Computed values

r²SCAN+rVV10 run on AgIn3P2Te2 [P-4m2] finished: formation energy = -0.3 eV per atom
r2SCAN meta-GGA run on Ru2AlSi2 [P-3m1] finished: formation energy = -0.4 eV per atom